First-principles data

Task: estimate the DD-r2SCANH with spin-orbit coupling result for BiTaO4 in P-1.
Answer: offset of the lowest direct gap above the band gap computed with DD-r²SCANH 0.02 eV

Q: What does DD-r2SCANH give for PKU-5 (Al4B6O15)?
A: The offset of the lowest direct gap above the band gap computed with DD-r²SCANH is 0.19 eV.

Q: What does DD-r2SCANH give for BeO in F-43m?
A: The offset of the lowest direct gap above the band gap computed with DD-r²SCANH is 0.83 eV.

Q: What does DD-r2SCANH with spin-orbit coupling give for M'-YTaO4 in P2/c?
A: The offset of the lowest direct gap above the band gap computed with DD-r²SCANH is 0.42 eV.